* Ru₅Al₂ (R3̄m): DFT-LDA net magnetization 0.17 μ_B/atom
* Mn₃P₄ (Immm): GGA-PBEsol net magnetization 0.56 μ_B/atom